{"compound": "the aqueous cleavage of the In-O bond of In(OH)F(H2O)-OIn(OH)2(H2O) (a cluster model of In2O3) by acid hydrolysis with H3O⁺", "system": "3 further explicit waters, etchant at 1 mol/L, hydrolysis", "method": "r²SCAN-D4/SMD//B3LYP-D4", "remark": "this method missed its lab check; includes the metal's uptake of water; the metal may hold too few waters; forms with a further bridge, which can be much lower, were left out", "complexation free energy at 25 °C (reactant complex minus separated reactants) [kJ/mol]": -101.2, "activation free energy ΔG‡ for breaking the In-O bond at 25 °C (referenced to infinitely separated reactants) [kJ/mol]": -61.9, "ΔG(separated reactants → product complex) at 25 °C [kJ/mol]": -78.7}
{"compound": "hexagonal GaN", "system": "Zn-for-Ga substitution adjacent to a Zn-for-Ga substitution (ZnGa–ZnGa), charge 0, spin 1, about Cs symmetry, nucleus: Ga with 4 N at 1.92 to 1.97 Å, 3.3 Å from the atom with the most spin", "method": "DD-PBE0 on HSE06 geometries", "remark": "probably depends on the cell's size", "⁶⁹Ga quadrupolar coupling constant C_Q [MHz]": -10.6, "spin-up minus spin-down electron count in the atom's Voronoi cell [electrons]": 0.000}
{"compound": "amorphous In-Zn oxide (In:Zn = 5:1)", "system": "O atom (bonded to 3 In and 1 Zn at 2.04 to 2.20 Å), defect-free, quenched sample 5", "method": "HSE06 on r²SCAN geometries", "remark": "such values missed their lab check; a learned potential made the glass", "¹⁷O quadrupole coupling constant (C_Q) [MHz]": 1.80}
{"compound": "clean Cu(111)", "system": "C atom (bonded to 2 H, N and C) of intact adsorbed AlH3(NEtMe2), coverage 1.14 per nm²", "method": "r²SCAN on r²SCAN+rVV10 geometries", "remark": "at best metastable, as a reacted form is lower; the hole is probably overscreened in this small cell", "atoms-in-molecules (AIM) charge on C with the core vacancy present and its charge counted [e]": -0.77, "adsorbate Bader electron gain in the core-hole state (overstates charge transfer)": 0.46}
{"compound": "clean (001) face of HfO₂ in the monoclinic phase", "system": "C atom (bonded to 3 H and C; one of 2 alike) of intact adsorbed iPrOH, coverage 0.95 per nm²", "method": "r²SCAN on r²SCAN+rVV10 geometries", "remark": "the surface is metastable, as it has a lower form; at best metastable, as a reacted form is lower; a bond of the surface opens", "C Bader charge (ground state) [e]": -0.02, "atoms-in-molecules (AIM) charge on C with the core vacancy present and its charge counted [e]": -1.13, "adsorbate Bader electron gain in the core-hole state (overstates charge transfer)": 0.11, "spread of the C 1s initial-state shifts across like atoms (highest minus lowest) [eV]": 0.10}
{"compound": "amorphous In-Zn oxide (In:Zn = 1:2)", "system": "O atom (bonded to 1 In and 3 Zn; 2.55 Å from the defect) at interstitial H (charge -1; as H on metal; nearest metals Zn at 1.6 Å, In at 1.8 Å, Zn at 2.3 Å, Zn at 3.3 Å and In at 3.4 Å)", "method": "LAK on r²SCAN geometries", "remark": "such values missed their lab check; a learned potential made the glass; usually not the lowest form at this charge", "¹⁷O quadrupole coupling constant (C_Q) [MHz]": -1.58}
{"compound": "MoP", "space_group": "P-6m2", "system": "Ca migration by the vacancy mechanism, on Mo's site, paired with a vacancy of Mo", "method": "RPBE on r²SCAN geometries", "remark": "not checked against measurements; a structure wasn't relaxed in its final electronic state; activation energies built on it missed their lab check", "migration barrier within the (001) plane [eV]": 3.78, "upper bound on the barrier to 3D long-range migration, E_m [eV]": 5.15, "energy of the highest solute–vacancy exchange transition state above the lowest-energy solute–vacancy pair [eV]": 1.25}
{"compound": "NiAl", "space_group": "Pm3̄m", "system": "Re diffusing by the vacancy mechanism, on Al's site, paired with a vacancy of Al", "method": "r2SCAN", "remark": "not checked against measurements; an upper bound; activation energies built on it missed their lab check", "barrier to long-range 3D migration [eV]": 2.26, "energy of the highest solute–vacancy exchange transition state above the lowest-energy solute–vacancy pair [eV]": 1.69}
{"compound": "amorphous InGaZnO4 with 6.9 OH per nm²", "system": "Cl atom (in Cl3HOTa; bonded to Ta) of the adsorbed product of the step O-TaCl4* + H2O → O-TaCl3(OH)* + HCl (earlier: TaCl5 binds at O-H and loses Cl as HCl), coverage 0.86 per nm²", "method": "r²SCAN ΔSCF on r²SCAN+rVV10 geometries", "remark": "not checked against measurements; one small patch, and a learned potential made the glass; the surface is metastable, as it has a lower form; the product may have lower forms", "Cl 2p3/2 BE shift from the 5-atom average of Cl bonded to Ta in gas-phase TaCl₅ [eV]": -1.92, "initial-state term of the Cl 2p3/2 core-level binding-energy shift relative to Cl with an Ta neighbour in gaseous TaCl₅, averaged over 5 such atoms [eV]": -1.20, "core-hole screening (final-state) term of the Cl 2p3/2 shift relative to Cl bonded to Ta in gaseous TaCl₅, a 5-atom average [eV]": -0.72}
{"compound": "gas-phase dissociative ionization e⁻ + Hf(OMe)4(py) → Hf(OMe)4⁺ + pyridine + 2 e⁻", "system": "py: pyridine", "method": "ωB97M-V//ωB97X-D3(BJ)", "remark": "not checked against measurements", "0 K thermochemical limit for the reaction [eV]": 9.80}
{"compound": "hydrogen-passivated Si₀.₅Ge₀.₅(100)-2×1 surface with a single H bonded to every dimer atom", "system": "etch step (*Si)GeF3 + HF(g) + H2O(g) → *SiH + GeF4(g) + H2O(g) (HF breaking the last Ge-Si back bond, with H2O as the proton's relay; once the site has reacted with 2 HF), at the Ge that starts bonded to F at 1.73, F at 1.75, F at 1.75 and Si at 2.39 Å, whose 2.39 Å bond breaks, 1.22 nm² cell", "method": "r²SCAN+rVV10", "remark": "one random arrangement of the alloy", "lower bound on the imaginary frequency of the transition state [cm-1]": 1097}
{"compound": "reactant-side complex (gas-phase ligand exchange, BBr(CH₂CH₃)₂ + Zn(C₂H₅)₂ → B(CH₂CH₃)₃ + Zn(C₂H₅)Br)", "system": "singlet", "method": "ωB97M-V//ωB97X-D3(BJ)", "remark": "not checked against measurements", "enthalpy change from the free reactants at 298 K [kJ/mol]": -24.3}
{"compound": "clean Ge(111)-2×2 with adatoms", "system": "reaction H2S(g) → SH* + H* (dissociative adsorption; SH goes to the Ge adatom and H to the Ge rest atom) at an adatom and the nearest rest atom (bare Ge and bare Ge), 1.66 nm² cell", "method": "r²SCAN+rVV10", "remark": "this method missed its lab check on barriers", "activation barrier relative to the adsorbed state [eV]": 0.20, "transition-state energy relative to the separated reactants [eV]": -0.11, "reverse barrier height E_b,rev [eV]": 1.06, "overall activation energy, largest rise from any state to a later one [eV]": 0.20}
{"compound": "the fourth transition state in the aqueous cleavage of the Si-O bond of Si(NH2)(OH)2-OSiH3 (a cluster model of silicon oxynitride) by H2F3⁻", "system": "3 further explicit waters, etchant at 1 mol/L, associative path; at this point: Si-O breaks", "method": "ωB97M-V/SMD//B3LYP-D4", "Wiberg bond index (WBI) for the Si-O bond to the departing group": 0.17, "central Si atomic charge (IAO) [e]": 1.92, "IAO-derived partial atomic charge on the O being displaced [e]": -0.89}
{"compound": "4H-SiC(000-1), with one H on each top C atom, after adsorbing 8.1 H per nm²", "system": "reaction H(g) → H(surface), 0.98 nm² cell", "method": "HSE06//r²SCAN+rVV10", "remark": "r2SCAN+rVV10 missed its lab check on metals; a rebuilt layer, which a real surface needn't reach; on the hexagonally stacked one of this polytype's two terraces", "average reaction energy from zero to this coverage [eV]": -2.11}
{"compound": "Ir single atom on free-standing 1L h-BN with a four-atom vacancy cluster (one N plus three neighbours) terminated by 6 H, one per rim atom", "method": "rev-vdW-DF2 on r²SCAN+rVV10 geometries", "remark": "the same calculation in r2SCAN+rVV10 missed its lab check", "transition-state energy relative to the isolated atom, for passage through the sheet [eV]": -1.18, "transition-state energy for passing through the sheet, relative to an adatom on the pristine sheet [eV]": -0.18}